When SrAlO(BO3) (Pccn, No. 56) is calculated with HSE06, the computed band gap is 6.04 eV. When Ruddlesden–Popper Ho2Ti2O5S2 is calculated with r2SCAN (remark: 4f levels left out), the computed band gap is 1.03 eV. We ran GW (G0W0@r2SCAN) on aragonite-type strontium carbonate and found that its computed band gap is 8.22 eV. When BaCa2Zr2O7 (Imm2, No. 44) is calculated with HSE06, the computed band gap is 4.52 eV. When TlYCl4 (C2/c, No. 15) is calculated with HSE06, the computed band gap is 4.94 eV. When Cs2CaPaS4 (P2/m, No. 10) is calculated with HSE06, the computed band gap is 1.84 eV. We ran HSE06 on C14H10N2Se (C2/c, No. 15) and found that its computed band gap is 3.56 eV. When C18H14BrNO2S (P-1) is calculated with HSE06, the computed band gap is 3.92 eV.